- Hf0.5Zr0.5O2 (Pbcn, SG 60) with manganese at 3.12% of cation sites, charge neutrality being kept by oxygen vacancies at 1.56% of oxygen sites, fully relaxed, single Zr16Hf15MnO63 SQS: r2SCAN+rVV10 ECN of Mn 4.9, mean interatomic distance from Mn to its bonded neighbors 2.097 Å, ECN of Hf 5.7, mean interatomic distance from Hf to its bonded neighbors 2.078 Å, ECN of Zr 5.7, mean interatomic distance from Zr to its bonded neighbors 2.092 Å
- amorphous InGaZnO4 generated with a cooling rate of 270 K/ps, Zn atom (bonded to 4 O; 3.28 Å from the defect) at interstitial H (charge -1; as H on metal; nearest metals In at 1.8 Å, In at 2.8 Å, Zn at 3.1 Å, Ga at 3.1 Å and Zn at 3.3 Å): HSE06 on r2SCAN geometries (remark: such values missed their lab check; a learned potential made the glass; usually not the lowest form at this charge) ⁶⁷Zn C_Q 22.4 MHz
- MoCl5 on hydroxylated anatase TiO2(001) with 4.7 terminal OH per nm², intact molecule, surface coverage 0.78 nm^-2: rev-vdW-DF2//r2SCAN+rVV10 (remark: not checked against measurements; the real surface's reconstruction is left out) adsorption energy, negative when adsorption is favourable -1.12 eV
- atomic Ni adsorbed on Al/Ni-terminated NiAl(110) precovered with 7.5 AlCl per nm², 0.94 nm² cell: rev-vdW-DF2 closest Ni(ads)–Al(surf) contact 2.41 Å, shortest bond from adsorbate Ni to surface Ni 2.68 Å